Calculated properties

4H-silicon carbide, silicon antisite on the carbon site paired with vanadium substituting for silicon, 4H polytype, charge +3, on the C site with 4 Si at 1.88 to 1.90 Å, atom: V with 5 C at 2.08 to 2.69 Å and 6 Si at 2.20 to 2.59 Å, part of the defect by HSE06 ΔSCF on r2SCAN geometries (remark: such values missed their lab check, which had only other elements) → core-level V 2p binding-energy shift (relative to vanadium (V, which isn't a vacancy) on Si's site at charge +1) -1.02 eV